With r²SCAN, we obtain for CoRuIrMgC in Pmm2, No. 25 (2 + 2 superlattice) a formation energy of -0.03 eV per atom. Calculations on Au₈PtBa₃ in R3̄m, No. 166 with r²SCAN yield a formation energy of -0.57 eV per atom. With GGA-PBEsol, we obtain for Sc3CuPt in P2/c (2 + 2 superlattice) a density of states within about 0.4 eV of the Fermi level of 0.954 states/eV per atom. With HSE, we obtain for orthorhombic PtSi in Pnma, No. 62 a density of states within about 0.4 eV of the Fermi level of 0.188 states/eV per atom.